compound	space group	functional	result
tetragonal BaZnBi2	I4/mmm	r2SCAN+rVV10	avg. Bader charge (Ba) 1.25 e; avg. Bader charge (Zn) 0.22 e; avg. Bader charge (Bi) -0.73 e
orthorhombic C5H2N4	Pca2_1	r2SCAN+rVV10	elastic modulus c44 14.7 GPa; elastic modulus c55 4.3 GPa; elastic modulus c66 6.6 GPa
orthorhombic Fr2PdO2	Immm	r²SCAN	avg. Bader charge (Fr) 0.79 e; avg. Bader charge (Pd) 0.63 e; avg. Bader charge (O) -1.11 e
tetragonal CaScSb	I4/mmm	r2SCAN+rVV10	DOS at the Fermi level (SOC included) 0.49 per eV per atom